* IrW2N (P-6m2, #187): r2SCAN meta-GGA formation energy from the elements -0.35 eV/atom
* NaInO (Cmcm): r2SCAN meta-GGA energy width ΔE of the transparent range above the lowest plasmon resonance 0.00 eV, width of the hyperbolic energy window 2.47 eV, C* (CIE L*C*h) 1, lightness index L* 66, CIELAB a* 0.00, b* value 1
* Ti2ZrO6 (I-42d, #122): HSE06, on the structure from r2SCAN high-frequency dielectric constant (HSE06) 5.22
* TlLiSe (P4/nmm, #129): r2SCAN+rVV10 maximum eigenvalue of the hole effective-mass tensor 0.81 m0, splitting between the top two valence bands at the VBM 1.02 eV, smallest splitting between the lowest and next conduction bands near the conduction band minimum 0.87 eV, smallest separation ΔE_min to the next band for near-edge hole states 0.52 eV, absolute CBM offset between spin channels 0.00 eV, absolute VBM offset between spin channels 0.00 eV
* Ag2WS4 (I-42m): r2SCAN meta-GGA maximum eigenvalue of the hole effective-mass tensor 47.77 m0, splitting between the top two valence bands at the VBM 0.31 eV, smallest splitting between the lowest and next conduction bands near the conduction band minimum 0.00 eV, smallest separation ΔE_min to the next band for near-edge hole states 0.24 eV, average in-plane hole effective mass (r2SCAN) 0.76 m0
* SnCsICl2 (P4/mbm, #127): r2SCAN+rVV10 net spin moment 0.00 μB/atom
* antimony phosphate (P2_1/m, #11): r2SCAN+rVV10 net spin moment 0.00 μB/atom
* Be2CuNi (Fm-3m, #225): phonons alone in r2SCAN, at 300 K electron mean free path λ at 300 K (r2SCAN) 11.9 nm
* Ni3SrGe2 (P6_3/mmc, #194): DFT-LDA calculated electronic band gap 0.00 eV
* ThPbTe (P4/nmm, #129): anisotropic Eliashberg theory in PBEsol Tc obtained by solving the anisotropic Eliashberg equations 0.0 K
* IrCaB (Cmce, #64): r2SCAN meta-GGA net spin moment 0.00 μB/atom
* cadmium indium sulfide (I-4, #82): r2SCAN, averaged at 300 K average effective mass of holes 1.22 m0; vs experimental value: CdIn2S4 (Fd-3m): hole mass = 0.3 m_e
* PdCaF4 (I4_1/a, #88): r2SCAN meta-GGA volume 13.0 Å^3/atom
* RhYH3 (Pm-3m, #221): r2SCAN meta-GGA net spin moment 0.00 μB/atom
* ZnCd2TeO6 (R3, #146): HSE06 hybrid DFT calculated smallest valence-to-conduction band separation at the same k-point 2.67 eV, crystal density 6.91 g/cc, energy relative to competing phases 27 meV per atom
* CoGeF6 (R-3, #148): r2SCAN+U crystal density 4.29 g/cc, energy relative to competing phases -97 meV per atom